Calculated properties

crystal  space group  system  theory  result
SrCu2SiS4 (100) surface  I-42m  6.1 Å thick layer  r2SCAN meta-GGA  surface formation energy 0.40 J m-2
ordered BeHg0.5Zn1.5Te3  Cm  neutral vacant Zn site (site 3 of 3), 36-atom supercell  HLE16  theoretical largest energy gap near the Fermi level 1.668 eV; theoretical HOMO-LUMO gap 0.000 eV
NiPdAuZn3  I4/mmm  -  HSE06 hybrid DFT  Debye temperature from elastic constants 310.1 K
WAl3  Pmm2  neutral vacant Al site (site 3 of 3), 32-atom supercell  r2SCAN meta-GGA  density of electronic states g(E) within roughly 0.4 eV on either side of the Fermi level 0.342 states/eV per atom
ZrNiCuAl  F-43m  Au substitutional on Cu, 1 in every 8 substituted  rev-vdW-DF2  density of electronic states g(E) within roughly 0.4 eV on either side of the Fermi level 0.472 states/eV per atom
TiPo (10-10) surface  P63/mmc  12.9 Å thick layer  LDA (VWN)  theoretical E_gap 0.00 eV
SrZn2Ge2  P4/nmm  -  r2SCAN meta-GGA  mean atomic volume 20.2 Å³ per atom
CaNiAgGe (101) surface  P4/nmm  11.0 Å thick layer  DFT (PBEsol)  surface formation energy 0.61 J m-2